DFT results

compound  symmetry  functional  result
cubic TaNbMn4  F-43m  r2SCAN meta-GGA  unsigned on-site spin magnetic moment (Nb, w/ SOC) 0.21 μB; unsigned on-site spin magnetic moment (Mn, w/ SOC) 2.44 μB
cubic K4PbNp3O12  Im-3m  r²SCAN+U  unsigned on-site spin magnetic moment (Np, w/ SOC) 0.90 μB
trigonal Ce2ThN3  P-3m1  r2SCAN meta-GGA  unsigned on-site spin magnetic moment (Ce, w/ SOC) 0.66 μB; total spin magnetic moment with spin-orbit coupling 1.57 μB per formula unit
Mn2WO5  C2/c  r²SCAN+U  unsigned on-site spin magnetic moment (Mn, w/ SOC) 4.07 μB